DFT results

We ran r²SCAN on Ca4Ga3Sn [Pmm2] and found that its unscreened plasma energy of the conduction electrons is 2.95 eV, its unscreened plasma energy (minimum over polarisation directions) is 1.66 eV, its ħω of the lowest plasmon is 12.04 eV, its fraction of incident sunlight absorbed by an opaque specimen is 52 %, its visible light transmission (VLT) through a 10 nm film is 30 % and its width of the hyperbolic region is 0.00 eV.
When Sc3Pt4In [R-3m] is calculated with r²SCAN, the unscreened plasma energy of the conduction electrons is 5.27 eV, the unscreened plasma energy (minimum over polarisation directions) is 5.10 eV, the ħω of the lowest plasmon is 12.26 eV, the −ε1/ε2 at 633 nm is 0.84, the fraction of incident sunlight absorbed by an opaque specimen is 35 % and the visible light transmission (VLT) through a 10 nm film is 51 %.
When Pd2CuZn3 [P4/mmm] is calculated with r²SCAN, the unscreened plasma energy of the conduction electrons is 7.25 eV, the unscreened plasma energy (minimum over polarisation directions) is 7.12 eV, the ħω of the lowest plasmon is 12.65 eV, the −ε1/ε2 at 633 nm is 1.8, the fraction of incident sunlight absorbed by an opaque specimen is 25 % and the visible light transmission (VLT) through a 10 nm film is 43 %.
When Mg2AgZnGa [P2_1/m] is calculated with r²SCAN, the unscreened plasma energy of the conduction electrons is 5.76 eV, the unscreened plasma energy (minimum over polarisation directions) is 4.80 eV, the ħω of the lowest plasmon is 11.70 eV, the −ε1/ε2 at 633 nm is 0.56, the fraction of incident sunlight absorbed by an opaque specimen is 26 % and the visible light transmission (VLT) through a 10 nm film is 14 %.
When NiTeSe3 [C2/m] is calculated with r²SCAN, the unscreened plasma energy of the conduction electrons is 2.51 eV, the unscreened plasma energy (minimum over polarisation directions) is 2.17 eV, the ħω of the lowest plasmon is 19.21 eV, the −ε1/ε2 at 633 nm is 0.05, the fraction of incident sunlight absorbed by an opaque specimen is 43 % and the visible light transmission (VLT) through a 10 nm film is 25 %.
When Y2Ni3Zn [P63/mmc] is calculated with r²SCAN, the unscreened plasma energy of the conduction electrons is 3.57 eV, the unscreened plasma energy (minimum over polarisation directions) is 2.96 eV, the ħω of the lowest plasmon is 13.86 eV, the −ε1/ε2 at 633 nm is 0.25, the fraction of incident sunlight absorbed by an opaque specimen is 37 % and the visible light transmission (VLT) through a 10 nm film is 20 %.
We ran r²SCAN on ThHg2Cd [Fm-3m] and found that its unscreened plasma energy of the conduction electrons is 4.85 eV, its ħω of the lowest plasmon is 9.12 eV, its −ε1/ε2 at 633 nm is 0.36, its fraction of incident sunlight absorbed by an opaque specimen is 32 %, its visible light transmission (VLT) through a 10 nm film is 29 % and its mean imaginary dielectric constant ε₂ due to interband transitions at wavelengths of 800 to 2500 nm is 43.
When LaYRh4Ge4 [P4/mmm] is calculated with r²SCAN, the unscreened plasma energy of the conduction electrons is 3.82 eV, the unscreened plasma energy (minimum over polarisation directions) is 3.28 eV, the ħω of the lowest plasmon is 14.36 eV, the fraction of incident sunlight absorbed by an opaque specimen is 46 %, the visible light transmission (VLT) through a 10 nm film is 31 % and the width of the hyperbolic region is 0.00 eV.
We ran r²SCAN on Cr2AlB2 [P4/mbm] and found that its unscreened plasma energy of the conduction electrons is 3.42 eV, its unscreened plasma energy (minimum over polarisation directions) is 2.11 eV, its ħω of the lowest plasmon is 23.88 eV, its fraction of incident sunlight absorbed by an opaque specimen is 47 %, its visible light transmission (VLT) through a 10 nm film is 17 % and its width of the hyperbolic region is 0.00 eV.
We ran r²SCAN+rVV10 on ScPTe [Pmmn] and found that its unscreened plasma energy of the conduction electrons is 5.14 eV, its unscreened plasma energy (minimum over polarisation directions) is 0.68 eV, its ħω of the lowest plasmon is 17.54 eV, its fraction of incident sunlight absorbed by an opaque specimen is 49 %, its visible light transmission (VLT) through a 10 nm film is 50 % and its width of the hyperbolic region is 1.54 eV.
When V2GaN [R3m] is calculated with r²SCAN, the unscreened plasma energy of the conduction electrons is 3.40 eV, the unscreened plasma energy (minimum over polarisation directions) is 2.12 eV, the ħω of the lowest plasmon is 16.59 eV, the fraction of incident sunlight absorbed by an opaque specimen is 45 %, the visible light transmission (VLT) through a 10 nm film is 26 % and the width of the hyperbolic region is 0.00 eV.
When La3Mo2N6 [I4/mmm] is calculated with r²SCAN, the unscreened plasma energy of the conduction electrons is 3.62 eV, the unscreened plasma energy (minimum over polarisation directions) is 1.14 eV, the ħω of the lowest plasmon is 13.20 eV, the fraction of incident sunlight absorbed by an opaque specimen is 57 %, the visible light transmission (VLT) through a 10 nm film is 65 % and the width of the hyperbolic region is 0.00 eV.
We ran r²SCAN on Rh2Pt3Cu [P4/mmm] and found that its unscreened plasma energy of the conduction electrons is 5.96 eV, its unscreened plasma energy (minimum over polarisation directions) is 5.23 eV, its −ε1/ε2 at 633 nm is 0.96, its fraction of incident sunlight absorbed by an opaque specimen is 21 %, its visible light transmission (VLT) through a 10 nm film is 15 % and its width of the hyperbolic region is 0.00 eV.
We ran r²SCAN on tetragonal yttrium dicarbide [I4/mmm] and found that its unscreened plasma energy of the conduction electrons is 6.97 eV, its unscreened plasma energy (minimum over polarisation directions) is 6.41 eV, its ħω of the lowest plasmon is 3.38 eV, its interband transition threshold is 4.07 eV, its width of the transparent window on the high-energy side of the plasmon is 0.69 eV and its −ε1/ε2 at 633 nm is 11.
We ran r²SCAN on Ag3Au3Ga2 [Cmcm] and found that its unscreened plasma energy of the conduction electrons is 5.58 eV, its unscreened plasma energy (minimum over polarisation directions) is 4.88 eV, its −ε1/ε2 at 633 nm is 1.8, its fraction of incident sunlight absorbed by an opaque specimen is 21 %, its visible light transmission (VLT) through a 10 nm film is 33 % and its width of the hyperbolic region is 0.00 eV.
We ran r²SCAN on Sc5MgPt6 [Immm] and found that its unscreened plasma energy of the conduction electrons is 5.95 eV, its unscreened plasma energy (minimum over polarisation directions) is 5.53 eV, its ħω of the lowest plasmon is 11.95 eV, its −ε1/ε2 at 633 nm is 1.3, its fraction of incident sunlight absorbed by an opaque specimen is 31 % and its visible light transmission (VLT) through a 10 nm film is 55 %.
When LaNi6Ga6 [Immm] is calculated with r²SCAN, the unscreened plasma energy of the conduction electrons is 3.55 eV, the unscreened plasma energy (minimum over polarisation directions) is 2.53 eV, the ħω of the lowest plasmon is 14.76 eV, the −ε1/ε2 at 633 nm is 0.31, the fraction of incident sunlight absorbed by an opaque specimen is 39 % and the visible light transmission (VLT) through a 10 nm film is 30 %.
We ran r²SCAN on Sr2NiPd3Ge4 [P-4m2] and found that its unscreened plasma energy of the conduction electrons is 4.94 eV, its unscreened plasma energy (minimum over polarisation directions) is 3.04 eV, its ħω of the lowest plasmon is 13.10 eV, its −ε1/ε2 at 633 nm is 0.85, its fraction of incident sunlight absorbed by an opaque specimen is 34 % and its visible light transmission (VLT) through a 10 nm film is 41 %.
When SrPdSn2 [R-3m] is calculated with r²SCAN, the unscreened plasma energy of the conduction electrons is 4.51 eV, the unscreened plasma energy (minimum over polarisation directions) is 3.45 eV, the ħω of the lowest plasmon is 12.00 eV, the −ε1/ε2 at 633 nm is 0.02, the fraction of incident sunlight absorbed by an opaque specimen is 51 % and the visible light transmission (VLT) through a 10 nm film is 36 %.
We ran r²SCAN on Sc6PdSn2 [P-62m] and found that its unscreened plasma energy of the conduction electrons is 2.95 eV, its unscreened plasma energy (minimum over polarisation directions) is 1.35 eV, its ħω of the lowest plasmon is 13.79 eV, its fraction of incident sunlight absorbed by an opaque specimen is 49 %, its visible light transmission (VLT) through a 10 nm film is 34 % and its width of the hyperbolic region is 0.00 eV.
When Sc2HfGa6 [P6/mmm] is calculated with r²SCAN, the unscreened plasma energy of the conduction electrons is 4.73 eV, the unscreened plasma energy (minimum over polarisation directions) is 3.75 eV, the ħω of the lowest plasmon is 15.52 eV, the fraction of incident sunlight absorbed by an opaque specimen is 42 %, the visible light transmission (VLT) through a 10 nm film is 20 % and the width of the hyperbolic region is 0.00 eV.
When SrLa2Sn9 [P4/mmm] is calculated with r²SCAN, the unscreened plasma energy of the conduction electrons is 6.18 eV, the unscreened plasma energy (minimum over polarisation directions) is 6.11 eV, the ħω of the lowest plasmon is 13.27 eV, the −ε1/ε2 at 633 nm is 1.1, the fraction of incident sunlight absorbed by an opaque specimen is 23 % and the visible light transmission (VLT) through a 10 nm film is 21 %.
When ThTiSi3 [P6_3/mmc] is calculated with r²SCAN, the unscreened plasma energy of the conduction electrons is 3.34 eV, the unscreened plasma energy (minimum over polarisation directions) is 2.98 eV, the ħω of the lowest plasmon is 16.56 eV, the fraction of incident sunlight absorbed by an opaque specimen is 46 %, the visible light transmission (VLT) through a 10 nm film is 18 % and the width of the hyperbolic region is 0.00 eV.
When CaZrZn2 [P4/mmm] is calculated with r²SCAN, the unscreened plasma energy of the conduction electrons is 3.69 eV, the unscreened plasma energy (minimum over polarisation directions) is 2.33 eV, the ħω of the lowest plasmon is 13.24 eV, the fraction of incident sunlight absorbed by an opaque specimen is 47 %, the visible light transmission (VLT) through a 10 nm film is 25 % and the width of the hyperbolic region is 0.05 eV.